First-principles data

crystal; space group; system; theory; remark; result
orthorhombic TiHfPb2O6; Pmm2, no. 25; +0.8% (001) biaxial strain; PBE+U; -; computed E_g 2.42 eV
SnPbS2; -; freestanding sheet, biaxial in-plane strain ε = +1.5%; GGA-PBE; doubtful; E_vac − E_VBM 4.92 eV
tetragonal InSc2YN4; I4/mmm, no. 139; -; PET-MAD-S 1.6 (machine-learned potential); -; "polycrystalline shear modulus in the Voigt-Reuss-Hill approximation 122.5 GPa; polycrystalline Young's modulus (Hill) 299.9 GPa; elastic modulus C11 330.7 GPa; elastic modulus C12 92.59 GPa; elastic modulus C13 112.9 GPa; elastic modulus C33 336.5 GPa"
CuAuRe2O8; I-4; -; mBJ; doubtful; harmonic mean of the directional hole effective masses 3.923 m₀
monoclinic PtWS2Se2; C2/m, no. 12; -; r2SCAN+rVV10; -; average volume per atom 20.6 Å³/atom
RbKSn2O3; R-3m; +1% biaxial strain in the (0001) plane, other dimensions held; GGA-PBE; without LO-TO splitting; highest Γ-point phonon frequency 599 cm-1
orthorhombic ZnGeO2; Cmc21, no. 36; -; rev-vdW-DF2; -; E_form -1.32 eV per atom
cubic InAu4P; F-43m, no. 216; using the Au4InAs cell parameters; rSCAN; doubtful; density of states within about 0.2 eV of the Fermi energy 0.388 states/eV per atom
tetragonal Zr2Zn; I4/mmm, no. 139; -; LDA; -; softest optical mode frequency at q = 0 (negative if unstable) 121.9 cm-1
orthorhombic Au4GeSiSb4; Amm2, no. 38; -; GGA-PBEsol; -; computed E_g 0.00 eV
WS2; -; freestanding sheet, biaxial in-plane strain ε = +0.75%; GGA-PBEsol; -; "average nearest-neighbor distance 2.404 Å; thickness t measured between outermost atomic centres 3.120 Å; shortest center-to-vertex distance in the W coordination polyhedron 2.404 Å; longest W–X distance (X = first-shell neighbor) 2.404 Å"
Sc2ZnSiO6; P21/c; -; rigid-ion Morse (force field); -; average volume per atom 9.9 Å³/atom
HfZrGe2O8; Pmmm; +1% biaxial strain in the (001) plane; GGA-PBE; -; "harmonic mean of the directional hole effective masses 2.075 m₀; E_strained − E_unstrained 3.628 meV/atom; average in-plane stress (σ_xx + σ_yy)/2 (tensile > 0) 4.938 GPa"
tetragonal AlCdCuFe; P4mm, no. 99; at a pressure of 8 GPa; PW91; -; "density of states within about 0.2 eV of the Fermi energy 0.595 states/eV per atom; Fermi velocity averaged over the Fermi surface 3.292 10⁵ m/s; spin polarisation near the Fermi level -44.01 %; maximum local spin moment 2.095 μ_B"
rhombohedral NiMn; R-3m, no. 166; -; revTPSS; doubtful; "density of states within about 0.2 eV of the Fermi energy 1.609 states/eV per atom; Fermi velocity averaged over the Fermi surface 2.846 10⁵ m/s"
hexagonal CuCo; P-6m2, no. 187; +2.25% (10-10) biaxial strain; GGA-PBEsol; -; computed E_g 0.00 eV